Si(110) with a monolayer of H (one on each outermost Si atom), etch step (*Si)(*SiH)SiF2 + H2O(g) → (*SiH)SiF2(OH) + *SiH (H2O breaking the Si-Si back bond; once the site has reacted with 1 HF), cell area 1.25 nm² by HSE06-D3(BJ)//r2SCAN+rVV10 with a CCSD(T) cluster correction (remark: not checked against measurements) -> reactant adsorption energy (negative if bound) -0.19 eV, reaction energy from separated reactants to product -1.63 eV